DFT results

crystal, case, method, distance between the Ni and O atoms whose bond is broken in the reaction [angstrom], Mayer bond order (MBO) of the Ni–O bond cleaved during the reaction, distance between the Si and H atoms whose bond is broken in the reaction [angstrom], Mayer bond order (MBO) of the Si–H bond cleaved during the reaction, Ni–H separation for the bond created by the reaction [angstrom], Ni-H Mayer bond order (bond formed by the reaction)
transition state of the gas-phase ligand exchange Ni(dmap)2 + Si2H6 → NiH(dmap) + CH3N(CH3)CH2CH(CH3)OSiH2SiH3, "triplet path, step 1 of 2; dmap: 1-dimethylamino-2-propoxide", ωB97X-D3(BJ), 1.94, 0.85, 1.51, 0.79, 1.98, 0.17